{"formula": "rhombohedral CoIr₃(112̄0)", "sg": "R3̄m, #166", "case": "8.0 Å thick layer", "xc": "r²SCAN", "remark": "doubtful", "vacuum work function [eV]": 4.73}
{"formula": "monoclinic SnInPd₃(100)", "sg": "C2/m, #12", "case": "4.9 Å thick layer", "xc": "GGA-PBEsol", "vacuum work function [eV]": 4.60}
{"formula": "cubic Rh₃Ir(111)", "sg": "Pm3̄m, #221", "case": "8.8 Å thick layer", "xc": "HSE", "vacuum work function [eV]": 5.17}
{"formula": "cubic W₂TaTi(110)", "sg": "F4̄3m, #216", "case": "11.2 Å thick layer", "xc": "GGA-PBEsol", "vacuum work function [eV]": 4.74}